Computed values

Compound  Symmetry  System  Method  Remark  Result
α-dimagnesium silicate  -  Tl_Mg center  r²SCAN, against HSE06's band edges  -  donor transition level below the conduction band minimum 2.74 eV; EA − EV 4.36 eV; depth of the defect's deepest level from the nearer band edge 2.74 eV; defect PL peak position 2.67 eV; classical capture barrier 1.38 eV
Sc11Nb3O24  P1  Ca_Sc center  r²SCAN, against HSE06's band edges  -  donor transition level below the conduction band minimum 4.06 eV; EA − EV 0.91 eV; depth of the defect's deepest level from the nearer band edge 0.91 eV
PdGeS3  C2/m  Sb_S center  r²SCAN+rVV10, against HSE06's band edges  -  donor transition level below the conduction band minimum 1.24 eV; EA − EV 1.86 eV; depth of the defect's deepest level from the nearer band edge 0.98 eV
Zn2Sn2SbP3  C2  interstitial Br  r²SCAN+rVV10, against HSE06's band edges  -  donor transition level below the conduction band minimum 0.45 eV; depth of the defect's deepest level from the nearer band edge 0.45 eV
hexagonal GeSb4Te7  P-3m1  interstitial Al  a hydrogen-like model (on r²SCAN+rVV10's band mass)  a hydrogen-like estimate  donor transition level below the conduction band minimum 0.00 eV
Si19Te8  R3c  Bi_Si center  a hydrogen-like model (on r²SCAN's band mass)  a hydrogen-like estimate  donor transition level below the conduction band minimum 0.00 eV; depth of the defect's deepest level from the nearer band edge 0.00 eV
MgBeSn2P4  I-4  interstitial Cu  r²SCAN, against HSE06's band edges  -  donor transition level below the conduction band minimum 0.13 eV; EA − EV 1.74 eV; depth of the defect's deepest level from the nearer band edge 0.13 eV
triboron silicide (SiB3)  Imma  Cl_i center  a hydrogen-like model (on r²SCAN's band mass)  a hydrogen-like estimate  donor transition level below the conduction band minimum 0.05 eV; depth of the defect's deepest level from the nearer band edge 0.05 eV
Ga2Ti2O7  P21/c  Sb_Ti center  r²SCAN, against HSE06's band edges  -  donor transition level below the conduction band minimum 2.12 eV; EA − EV 2.91 eV; depth of the defect's deepest level from the nearer band edge 2.12 eV
rhombohedral C60 polymer (carbon)  -  Zn_C center  r²SCAN+rVV10, against HSE06's band edges  -  donor transition level below the conduction band minimum 1.16 eV; depth of the defect's deepest level from the nearer band edge 0.16 eV
bixbyite In2O3  Ia-3  Ca on In's site  r²SCAN, against HSE06's band edges  -  donor transition level below the conduction band minimum 1.72 eV; EA − EV 0.88 eV; depth of the defect's deepest level from the nearer band edge 0.88 eV; defect PL peak position 0.76 eV; classical capture barrier 0.15 eV
In6MoO12  R-3  Na on In's site  r²SCAN, against HSE06's band edges  -  donor transition level below the conduction band minimum 2.16 eV; EA − EV 1.51 eV; depth of the defect's deepest level from the nearer band edge 1.51 eV
Mg4Te3S  Pmm2  Ge on S's site  r²SCAN+rVV10, against HSE06's band edges  -  donor transition level below the conduction band minimum 2.09 eV; EA − EV 1.52 eV; depth of the defect's deepest level from the nearer band edge 1.14 eV
Hg3ZnS4  P-43m  Be_i center  a hydrogen-like model (on r²SCAN+rVV10's band mass)  a hydrogen-like estimate  donor transition level below the conduction band minimum 0.00 eV; depth of the defect's deepest level from the nearer band edge 0.01 eV
HgGaSbTe  R3m  Br_i center  a hydrogen-like model (on r²SCAN+rVV10's band mass)  a hydrogen-like estimate  donor transition level below the conduction band minimum 0.00 eV; depth of the defect's deepest level from the nearer band edge 0.00 eV
calcium zinc oxysulfide (CaZnOS)  P63mc  Sn_Ca center  r²SCAN, against HSE06's band edges  -  donor transition level below the conduction band minimum 2.30 eV; depth of the defect's deepest level from the nearer band edge 1.74 eV; defect PL peak position 1.58 eV; classical capture barrier 0.86 eV
InAsSe3  Cmc21  Cl_i center  r²SCAN+rVV10, against HSE06's band edges  -  donor transition level below the conduction band minimum 0.45 eV; EA − EV 0.77 eV; depth of the defect's deepest level from the nearer band edge 0.45 eV
AgCd2AlTe4  I-42m  Pd_Al center  r²SCAN+rVV10, against HSE06's band edges  -  donor transition level below the conduction band minimum 1.51 eV; EA − EV 0.81 eV; depth of the defect's deepest level from the nearer band edge 0.81 eV